DFT results

| crystal | symmetry | functional | remark | TO phonon at Γ [cm⁻¹] |
|---|---|---|---|---|
| MnBi2Te4 | R-3m, rhombohedral | PBE+D3 | D3 may have made this false; the highest polar mode's | 151 |
| wulfenite (PbMoO4) | I41/a | r2SCAN | the highest polar mode's | 766 |